DFT results

Compound, Case, Theory, Remark, Hf 4f7/2 core-electron binding energy (CEBE) from the adsorbate-free substrate's vacuum level on a scale anchored to one measured line [eV]
"hydroxylated monoclinic HfO2(-111) surface (2.3 terminal OH/nm², 2.3 bridging OH/nm²)", "Hf atom (in C4H12HfN2; bonded to 2 N, and to 4 O of the surface) of the adsorbed product of the step O-H* + O-Hf(NMe2)3* → (O)2Hf(NMe2)2* + HNMe2 (earlier: Hf(NMe2)4 binds at O-H and loses NMe2 as HNMe2), areal coverage of 0.76 per square nanometer", r2SCAN ΔSCF on r2SCAN+rVV10 geometries, "its lab check passed, but had no case like this; its calibration, in a metal, may not carry over; the product may have lower forms; less sure for a transition metal in a compound", 20.34